We ran r²SCAN+rVV10 on a (010)-oriented InBiSr2Se5 surface [Cmc21] (top layer Se, then Se) and found that its surface energy γ is 0.54 J m-2.

When a (100)-oriented AlPd2 surface [Pnma] (top layer Pd, then Pd) is calculated with DFT-r2SCAN, the work function is 4.14 eV.

We ran DFT-r2SCAN on a (100)-oriented Heusler AlTiPd2 surface [Fm-3m] (top layer half a plane of Pd, then TiAl) and found that its azimuthally averaged tensile surface stress is 3.0 N/m.

We ran DFT-r2SCAN on the neutral point defect V_{Ga} in hexagonal GaYO3 [P63cm] (at the Ga-rich extreme) and found that its defect formation energy without geometry optimisation is 10.56 eV and its change in net magnetisation is 1 Bohr magnetons.

When the point defect C_{As} in InZnGeAs3 [Cm] (Wyckoff position 2a at (0.51, 0, 0.23), chemical potentials most favourable to the defect) is calculated with r²SCAN+rVV10 with HSE06 band edges, the midgap formation energy is 2.31 eV.

When the (001) surface of Ba2Sc2(B2O5)(BO3)2 [C2/c] (ending in half a plane of Sc2O2 over O, from the bulk band edges) is calculated with DFT-r2SCAN, the E_vac − E_VBM is 5.35 eV.

We ran DFT-r2SCAN on a (100)-oriented Y4C5 surface [Pbam] (top layer Y, then C) and found that its outward displacement of the outermost Y atoms relative to the slab centre is -0.03 Å.

We ran DFT-HSE06 on the point defect Fe_{Zn} in ordered ZnTe0.25Se0.75 [P-43m] and found that its ε(1+/0) − Ev is 0.13 eV and its Ec − ε(1+/0) is 1.99 eV.